compound & symmetry & theory & result \\
\hline
anatase TiO2 & I41/amd & PBEsol, with HSE06's band energies & acoustic phonons' share of the electrons' resistance, to the nearest 5% 5 %; momentum relaxation time of electrons 63 fs; electron mobility from full matrix elements, along the best axis 240 cm²/(V s); size of the Seebeck coefficient with 10¹⁸ electrons per cm³, by that model 430 μV/K; electrons' density-of-states mass on HSE06's bands 0.87 mₑ; acoustic phonons' share of the holes' resistance, to the nearest 5% 5 % \\
RbB4N4 & P-6m2 & r²SCAN+rVV10 & volume 18 Å³ per atom \\